Within an optimally tuned hybrid (PBE-based), Mg13TeS12 (space group C2/m) is found to have a tuned fraction of short-range exact exchange of 38.2 % and a Wannier spread Ω of the orbital used for tuning of 2.88 Å².
Within r²SCAN, Y4WN4 (space group P4/nmm) is found to have a formation energy of -1.69 eV atom⁻¹.
TiPd6Ge (space group Fm-3m) was studied in r²SCAN, where its shear modulus μ equals 77 GPa and its elastic modulus equals 203 GPa.
Within r²SCAN, NaZr6C2 (space group P-3m1) is found to have a calculated band-gap energy of 0.00 eV.
Within r²SCAN, a (021)-oriented surface of Ca3IrN (space group Cmcm) (remark: perhaps lowered by a distortion) is found to have a surface energy of 0.76 J/m².
Within r²SCAN+rVV10, Mg4CdTe5 (space group I-4) is found to have an atomic volume of 33.6 Å³ per atom.
Within r²SCAN, the (221) surface of Nb3Ir (space group Pm-3n) is found to have a surface energy of 2.91 J/m².
Within r²SCAN, RbNaCaLu4O8 (space group P2/c) is found to have a shear modulus μ of 31 GPa and an elastic modulus of 81 GPa.
Within r²SCANh, In14CrGe6S28 (space group P1) is found to have an atomic volume of 23.5 Å³ per atom.
Within r²SCAN, NaU2Hf4P7 (space group P-6m2) (remark: the magnetic order is undecided) is found to have a min(E_non-FM) − E_FM of -2 meV per magnetic atom.
A (001)-oriented surface of LiLa3SnTe3 (space group P2_1/m) was studied in r²SCAN, where its ionisation energy equals 3.94 eV.
Within the study of doping limits (r²SCAN, against HSE06's band edges), KBaSiTe3 (space group C2/m) is found to have a p-type Fermi level limit above E_v of 1.20 eV, an n-type Fermi-level limit below E_C of 1.26 eV and a doping limit (lesser of n-type and p-type) of 1.20 eV.